Computed values

We ran LDA on Mg3PbO4 in I4mm and found that its highest zone-centre vibration of the computed cell is 604.7 cm⁻¹.
When Al₃Cu₂InNi₂ in I4mm is calculated with SevenNet-0 (machine-learned potential) (remark: doubtful: it relaxed to a cell whose proportions differ from the given one's by over 8%), the highest zone-centre vibration of the computed cell is 337.5 cm⁻¹ and the energy of mixing from NiCuAl2 and NiCuIn2 in the P4/mmm structure is 5.742 meV/atom.
We ran PBEsol on vacancy-ordered double perovskite Rb2PdCl6 in Fm-3m and found that its highest zone-centre vibration of the computed cell is 343.5 cm⁻¹.
When BaBr₆Cs₄ in R3̄c is calculated with PBE, the highest zone-centre vibration of the computed cell is 121.2 cm⁻¹.